Computed values

Compound & Symmetry & Theory & Calculated band-gap energy [eV] \\
\hline
Zr$_{6}$Mn$_{7}$ & C2/m & r²SCAN & 0.00 \\